{"compound": "MnNiO2F2", "space_group": "Cmmm", "method": "r²SCAN+rVV10", "heat of formation [eV/atom]": -2.09}
{"compound": "FeMgY2O6", "space_group": "P21/c", "method": "r²SCAN+U", "volume [A^3/atom]": 11.1}
{"compound": "Li5BO4", "space_group": "Pmmn", "method": "r2SCAN", "volume [A^3/atom]": 7.9}
{"compound": "FeCdF4", "space_group": "C2/c", "method": "r²SCAN+U", "remark": "the magnetic order is undecided", "largest local moment [μ_B]": 3.45, "spontaneous magnetization [T]": 0.62, "energy of the lowest non-ferromagnetic order relative to the ferromagnetic state [meV per magnetic atom]": -0.3}
{"compound": "Ni13Li6Si6O32", "space_group": "C2/m", "method": "r²SCAN+U", "volume [A^3/atom]": 9.0}
{"compound": "CrCsICl2", "space_group": "Fmmm", "method": "r²SCAN+rVV10", "largest local moment [μ_B]": 3.53}
{"compound": "AlInO3", "space_group": "P63/mmc", "method": "PBE", "G [GPa]": 88, "Young's modulus [GPa]": 227}
{"compound": "Li2B2Se5", "space_group": "Cmcm", "method": "PBE", "G [GPa]": 5.9, "Young's modulus [GPa]": 16}